Calculations on polar orthorhombic (Pca21) Hf0.5Zr0.5O2 with Y on 12.5% of the cation sites, Ge on 6.25% of the cation sites and compensating vacancies on 3.12% of the O sites (stress-free, one quasi-random Hf13Zr13Y4Ge2O62 cell, single domain, axis 1 the long one and 3 along the polarization as counted from fluorite) with r²SCAN+rVV10 (remark: not checked against measurements; functionals disagree widely) yield a piezoelectric tensor element e33 of -1.11 C m⁻². Calculations on Pca2₁ Hf0.5Zr0.5O2 with 3.12% Be on cation sites, compensated by vacancies on 1.56% of O sites ((111)-oriented film, ε = 0% (biaxial), one Zr16Hf15BeO63 special quasirandom structure, monodomain, x1 along the long cell axis, x3 along P referenced to fluorite) with r2SCAN meta-GGA (remark: not checked against measurements) yield a piezoelectric tensor element e33 of -1.23 C m⁻², a piezoelectric tensor element e31 of -1.61 C m⁻², a piezoelectric tensor element e32 of -1.51 C m⁻², a piezoelectric tensor element e15 of -0.24 C m⁻² and a piezoelectric tensor element e24 of 0.67 C m⁻². Calculations on (Zn, Zr)-codoped w-GaN with Zn on 12.5% and Zr on 12.5% of cation sites (no applied stress, one SQS realization with cell contents Ga36Zn6Zr6N48, uniformly poled (one domain)) with HSE06 hybrid DFT (remark: not checked against measurements) yield a piezoelectric tensor element e33 of 1.58 C m⁻², a piezoelectric tensor element e31 of -0.58 C m⁻², a piezoelectric tensor element e15 of -0.26 C m⁻² and an effective thin-film piezoelectric coefficient e31,f of -1.20 C m⁻². Calculations on wurtzite Al0.75Sc0.25N with Mg on 8.33% of the cation sites and Zr on 8.33% of the cation sites (stress-free, one quasi-random Al28Sc12Zr4Mg4N48 cell, single domain) with DFT (PBEsol) (remark: not checked against measurements) yield a piezoelectric tensor element e33 of 3.02 C m⁻², a piezoelectric tensor element e31 of -0.79 C m⁻², a piezoelectric tensor element e15 of -0.26 C m⁻² and an effective thin-film piezoelectric coefficient e31,f of -3.25 C m⁻². With r2SCAN meta-GGA, we obtain for indium-doped wurtzite GaN (16.7% of cation sites) ((0001) thin film under +3% biaxial strain, one quasirandom Ga40In8N48 supercell, monodomain state) (remark: not checked against measurements) a piezoelectric tensor element e33 of 1.23 C m⁻², a piezoelectric tensor element e31 of -0.16 C m⁻², a piezoelectric tensor element e15 of -0.14 C m⁻² and an effective thin-film piezoelectric coefficient e31,f of -0.51 C m⁻². With HSE06 hybrid DFT, we obtain for (Mg, Ge)-codoped w-GaN with Mg on 25% and Ge on 25% of cation sites (no applied stress, one SQS realization with cell contents Ga24Mg12Ge12N48, uniformly poled (one domain)) (remark: not checked against measurements) a piezoelectric tensor element e33 of 0.93 C m⁻², a piezoelectric tensor element e31 of -0.42 C m⁻², a piezoelectric tensor element e15 of -0.28 C m⁻² and an effective thin-film piezoelectric coefficient e31,f of -0.68 C m⁻². With r²SCAN+rVV10, we obtain for polar orthorhombic (Pca21) Hf0.5Zr0.5O2 with Ti on 6.25% of the cation sites ((001)-oriented film, ε = -3% (biaxial), one Hf15Zr15Ti2O64 special quasirandom structure, monodomain, x1 along the long cell axis, x3 along P referenced to fluorite) (remark: not checked against measurements; functionals disagree widely) a piezoelectric tensor element e33 of -0.43 C m⁻². With DFT-LDA, we obtain for Pca2₁ Hf0.5Zr0.5O2 with 3.12% Pb on cation sites, compensated by vacancies on 1.56% of O sites (σ = 0, Zr16Hf15PbO63 SQS (one configuration), monodomain, direction 1 = longest axis, direction 3 = +P defined from the fluorite structure) (remark: not checked against measurements) a piezoelectric tensor element e33 of -1.57 C m⁻², a piezoelectric tensor element e31 of -1.24 C m⁻², a piezoelectric tensor element e32 of -1.65 C m⁻², a piezoelectric tensor element e15 of -0.16 C m⁻² and a piezoelectric tensor element e24 of 0.72 C m⁻². Calculations on Pca2₁ HfO2 with 6.25% Al on cation sites, compensated by vacancies on 1.56% of O sites ((001)-oriented film, ε = -2% (biaxial), one Hf30Al2O63 special quasirandom structure, monodomain, x1 along the long cell axis, x3 along P referenced to fluorite) with r²SCAN+rVV10 (remark: not checked against measurements) yield a piezoelectric tensor element e33 of -0.50 C m⁻², a piezoelectric tensor element e31 of -0.49 C m⁻², a piezoelectric tensor element e32 of -1.42 C m⁻², a piezoelectric tensor element e15 of 0.04 C m⁻² and a piezoelectric tensor element e24 of 1.00 C m⁻². With r²SCAN+rVV10, we obtain for polar orthorhombic (Pca21) HfO2 ((011) film at +3% biaxial strain, single domain, axis 1 the long one and 3 along the polarization as counted from fluorite) (remark: not checked against measurements) a piezoelectric tensor element e33 of -2.14 C m⁻², a piezoelectric tensor element e31 of -4.24 C m⁻², a piezoelectric tensor element e32 of -2.23 C m⁻², a piezoelectric tensor element e15 of -0.77 C m⁻² and a piezoelectric tensor element e24 of 0.47 C m⁻². Calculations on (Mg, Sn)-codoped w-AlN with Mg on 4.17% and Sn on 4.17% of cation sites (no applied stress, one SQS realization with cell contents Al44Mg2Sn2N48, uniformly poled (one domain)) with r²SCAN+rVV10 (remark: not checked against measurements) yield a piezoelectric tensor element e33 of 1.54 C m⁻², a piezoelectric tensor element e31 of -0.61 C m⁻², a piezoelectric tensor element e15 of -0.34 C m⁻² and an effective thin-film piezoelectric coefficient e31,f of -1.06 C m⁻². Calculations on polar orthorhombic (Pca21) ZrO2 with Mg on 9.38% of the cation sites and compensating vacancies on 4.69% of the O sites (stress-free, one quasi-random Zr29Mg3O61 cell, single domain, axis 1 the long one and 3 along the polarization as counted from fluorite) with r²SCAN+rVV10 (remark: not checked against measurements; a more distorted form of the stress-free polar phase is lower; functionals disagree widely) yield a piezoelectric tensor element e33 of -0.43 C m⁻². With r²SCAN+rVV10, we obtain for Pca2₁ ZrO2 with 3.12% Zn on cation sites, compensated by vacancies on 1.56% of O sites ((001)-oriented film, ε = -2% (biaxial), one Zr31ZnO63 special quasirandom structure, monodomain, x1 along the long cell axis, x3 along P referenced to fluorite) (remark: not checked against measurements; functionals disagree widely) a piezoelectric tensor element e33 of -0.88 C m⁻². With r²SCAN+rVV10, we obtain for polar orthorhombic (Pca21) ZrO2 with Y on 12.5% of the cation sites and compensating vacancies on 3.12% of the O sites, with the dopants clustered on neighbouring sites (stress-free, Zr28Y4O62 cell, single domain, axis 1 the long one and 3 along the polarization as counted from fluorite) (remark: not checked against measurements; the polar phase is strongly distorted) a piezoelectric tensor element e33 of -0.19 C m⁻², a piezoelectric tensor element e31 of -0.26 C m⁻², a piezoelectric tensor element e32 of -0.98 C m⁻², a piezoelectric tensor element e15 of 0.18 C m⁻² and a piezoelectric tensor element e24 of 0.86 C m⁻². Calculations on (Mg, Sn)-codoped w-AlN with Mg on 25% and Sn on 25% of cation sites (no applied stress, one SQS realization with cell contents Al24Mg12Sn12N48, uniformly poled (one domain)) with r2SCAN meta-GGA (remark: not checked against measurements) yield a piezoelectric tensor element e33 of 1.53 C m⁻², a piezoelectric tensor element e31 of -0.60 C m⁻², a piezoelectric tensor element e15 of -0.37 C m⁻² and an effective thin-film piezoelectric coefficient e31,f of -1.11 C m⁻². With DFT-LDA, we obtain for Pca2₁ HfO2 with 6.25% La on cation sites, compensated by vacancies on 1.56% of O sites ((001)-oriented film, ε = +3% (biaxial), one Hf30La2O63 special quasirandom structure, monodomain, x1 along the long cell axis, x3 along P referenced to fluorite) (remark: not checked against measurements) a piezoelectric tensor element e33 of -2.43 C m⁻², a piezoelectric tensor element e31 of -3.41 C m⁻², a piezoelectric tensor element e32 of -2.11 C m⁻², a piezoelectric tensor element e15 of -0.77 C m⁻² and a piezoelectric tensor element e24 of 0.31 C m⁻². With r2SCAN meta-GGA, we obtain for lanthanum-doped wurtzite Al0.83Sc0.17N (12.5% of cation sites) (no applied stress, one SQS realization with cell contents Al34Sc8La6N48, uniformly poled (one domain)) (remark: not checked against measurements) a piezoelectric tensor element e33 of 2.03 C m⁻², a piezoelectric tensor element e31 of -0.59 C m⁻², a piezoelectric tensor element e15 of -0.45 C m⁻² and an effective thin-film piezoelectric coefficient e31,f of -1.55 C m⁻². Calculations on Pca2₁ Hf0.5Zr0.5O2 with 18.8% Gd on cation sites, compensated by vacancies on 4.69% of O sites (σ = 0, Hf13Zr13Gd6O61 SQS (one configuration), monodomain, direction 1 = longest axis, direction 3 = +P defined from the fluorite structure) with DFT (PBEsol) (remark: not checked against measurements; the polar phase is strongly distorted; a more distorted form of the stress-free polar phase is lower) yield a piezoelectric tensor element e33 of -0.38 C m⁻², a piezoelectric tensor element e31 of 0.52 C m⁻², a piezoelectric tensor element e32 of -0.35 C m⁻², a piezoelectric tensor element e15 of 0.10 C m⁻² and a piezoelectric tensor element e24 of 0.60 C m⁻². With HSE06 hybrid DFT, we obtain for wurtzite GaN with Ca on 16.7% of the cation sites and Ta on 8.33% of the cation sites (stress-free, one quasi-random Ga36Ca8Ta4N48 cell, single domain) (remark: not checked against measurements) a piezoelectric tensor element e33 of 0.94 C m⁻², a piezoelectric tensor element e31 of -0.42 C m⁻², a piezoelectric tensor element e15 of -0.28 C m⁻² and an effective thin-film piezoelectric coefficient e31,f of -0.80 C m⁻². Calculations on wurtzite GaN with Be on 4.17% of the cation sites and O on 4.17% of the anion sites (stress-free, one quasi-random Ga46Be2N46O2 cell, single domain) with HSE06 hybrid DFT (remark: not checked against measurements) yield a piezoelectric tensor element e33 of 0.83 C m⁻², a piezoelectric tensor element e31 of -0.31 C m⁻², a piezoelectric tensor element e15 of -0.22 C m⁻² and an effective thin-film piezoelectric coefficient e31,f of -0.50 C m⁻². With r²SCAN+rVV10, we obtain for wurtzite AlN with Gd on 8.33% of the cation sites ((0001) film at -1% biaxial strain, one quasi-random Al44Gd4N48 cell, single domain) (remark: not checked against measurements) a piezoelectric tensor element e33 of 1.42 C m⁻², a piezoelectric tensor element e31 of -0.68 C m⁻², a piezoelectric tensor element e15 of -0.42 C m⁻² and an effective thin-film piezoelectric coefficient e31,f of -1.15 C m⁻². Calculations on wz-AlN ((0001) film strained biaxially by -3%, no domain walls) with DFT-LDA (remark: not checked against measurements) yield a piezoelectric tensor element e33 of 1.14 C m⁻², a piezoelectric tensor element e31 of -0.83 C m⁻², a piezoelectric tensor element e15 of -0.58 C m⁻² and an effective thin-film piezoelectric coefficient e31,f of -1.12 C m⁻². Calculations on (Li, Hf)-codoped w-GaN with Li on 8.33% and Hf on 16.7% of cation sites (no applied stress, one SQS realization with cell contents Ga36Hf8Li4N48, uniformly poled (one domain)) with DFT-LDA (remark: not checked against measurements) yield a piezoelectric tensor element e33 of 1.69 C m⁻², a piezoelectric tensor element e31 of -0.45 C m⁻², a piezoelectric tensor element e15 of -0.31 C m⁻² and an effective thin-film piezoelectric coefficient e31,f of -1.18 C m⁻². Calculations on In- and Nb-codoped o-ZrO2 (Pca2₁), In at 12.5% and Nb at 12.5% of the cation sublattice (σ = 0, Zr24In4Nb4O64 SQS (one configuration), monodomain, direction 1 = longest axis, direction 3 = +P defined from the fluorite structure) with DFT (PBEsol) (remark: not checked against measurements) yield a piezoelectric tensor element e33 of -1.82 C m⁻², a piezoelectric tensor element e31 of -2.62 C m⁻², a piezoelectric tensor element e32 of -2.01 C m⁻², a piezoelectric tensor element e15 of -0.39 C m⁻² and a piezoelectric tensor element e24 of 0.78 C m⁻². Calculations on (Zn, Zr)-codoped w-AlN with Zn on 8.33% and Zr on 8.33% of cation sites (no applied stress, one SQS realization with cell contents Al40Zn4Zr4N48, uniformly poled (one domain)) with DFT-LDA (remark: not checked against measurements) yield a piezoelectric tensor element e33 of 1.94 C m⁻², a piezoelectric tensor element e31 of -0.73 C m⁻², a piezoelectric tensor element e15 of -0.37 C m⁻² and an effective thin-film piezoelectric coefficient e31,f of -1.50 C m⁻². With DFT-LDA, we obtain for Gd- and Ta-codoped o-HfO2 (Pca2₁), Gd at 6.25% and Ta at 6.25% of the cation sublattice (σ = 0, Hf28Gd2Ta2O64 SQS (one configuration), monodomain, direction 1 = longest axis, direction 3 = +P defined from the fluorite structure) (remark: not checked against measurements) a piezoelectric tensor element e33 of -1.54 C m⁻², a piezoelectric tensor element e31 of -1.32 C m⁻², a piezoelectric tensor element e32 of -1.38 C m⁻², a piezoelectric tensor element e15 of -0.15 C m⁻² and a piezoelectric tensor element e24 of 0.75 C m⁻². With r²SCAN+rVV10, we obtain for Pca2₁ Hf0.5Zr0.5O2 with 3.12% Ta on cation sites and 1.56% N on anion sites (σ = 0, Zr16Hf15TaO63N SQS (one configuration), monodomain, direction 1 = longest axis, direction 3 = +P defined from the fluorite structure) (remark: not checked against measurements) a piezoelectric tensor element e33 of -1.48 C m⁻², a piezoelectric tensor element e31 of -1.73 C m⁻², a piezoelectric tensor element e32 of -1.69 C m⁻², a piezoelectric tensor element e15 of -0.28 C m⁻² and a piezoelectric tensor element e24 of 0.71 C m⁻². With DFT (PBEsol), we obtain for wurtzite-structure Al0.75Sc0.25N with 6.25% cation-site occupancy by silicon and 2.08% charge-compensating metal-site vacancies (no applied stress, one SQS realization with cell contents Al32Sc12Si3N48, uniformly poled (one domain)) (remark: not checked against measurements) a piezoelectric tensor element e33 of 2.36 C m⁻², a piezoelectric tensor element e31 of -0.61 C m⁻², a piezoelectric tensor element e15 of -0.29 C m⁻² and an effective thin-film piezoelectric coefficient e31,f of -1.88 C m⁻². Calculations on Sc- and Nb-codoped o-ZrO2 (Pca2₁), Sc at 3.12% and Nb at 3.12% of the cation sublattice (σ = 0, Zr30ScNbO64 SQS (one configuration), monodomain, direction 1 = longest axis, direction 3 = +P defined from the fluorite structure) with DFT (PBEsol) (remark: not checked against measurements) yield a piezoelectric tensor element e33 of -1.56 C m⁻², a piezoelectric tensor element e31 of -1.70 C m⁻², a piezoelectric tensor element e32 of -1.84 C m⁻², a piezoelectric tensor element e15 of -0.29 C m⁻² and a piezoelectric tensor element e24 of 0.79 C m⁻². Calculations on (Zn, Ti)-codoped w-GaN with Zn on 16.7% and Ti on 16.7% of cation sites ((0001) thin film under +2% biaxial strain, one quasirandom Ga32Zn8Ti8N48 supercell, monodomain state) with DFT (PBEsol) (remark: not checked against measurements) yield a piezoelectric tensor element e33 of 1.41 C m⁻², a piezoelectric tensor element e31 of -0.21 C m⁻², a piezoelectric tensor element e15 of -0.12 C m⁻² and an effective thin-film piezoelectric coefficient e31,f of -0.75 C m⁻². With DFT-LDA, we obtain for Ca- and W-codoped o-ZrO2 (Pca2₁), Ca at 6.25% and W at 6.25% of the cation sublattice (σ = 0, Zr28Ca2W2O64 SQS (one configuration), monodomain, direction 1 = longest axis, direction 3 = +P defined from the fluorite structure) (remark: not checked against measurements) a piezoelectric tensor element e33 of -1.82 C m⁻², a piezoelectric tensor element e31 of -1.38 C m⁻², a piezoelectric tensor element e32 of -1.65 C m⁻², a piezoelectric tensor element e15 of -0.16 C m⁻² and a piezoelectric tensor element e24 of 0.81 C m⁻². Calculations on polar orthorhombic (Pca21) HfO2 with Be on 3.12% of the cation sites and compensating vacancies on 1.56% of the O sites ((111) film at 0% biaxial strain, one quasi-random Hf31BeO63 cell, single domain, axis 1 the long one and 3 along the polarization as counted from fluorite) with r2SCAN meta-GGA (remark: not checked against measurements) yield a piezoelectric tensor element e33 of -1.62 C m⁻², a piezoelectric tensor element e31 of -1.83 C m⁻², a piezoelectric tensor element e32 of -1.52 C m⁻², a piezoelectric tensor element e15 of -0.25 C m⁻² and a piezoelectric tensor element e24 of 0.53 C m⁻².